Calculations on an AbA–BcB–CaC–BcB–CaC–BcB-stacked 6-layer WSe2 slab (sites lettered from the bottom, anions in capitals) with r²SCAN+rVV10 (remark: not checked against measurements) yield an interlayer binding energy per unit area per interface of 21.93 meV/Å^2.
Calculations on a 5-layer stack of BN in Ab Bc Ab Ca Ab stacking (sites lettered from the bottom, anions in capitals) with rev-vdW-DF2 (remark: not checked against measurements; this method probably binds layers somewhat too strongly) yield an interlayer binding energy per unit area per interface of 21.32 meV/Å^2.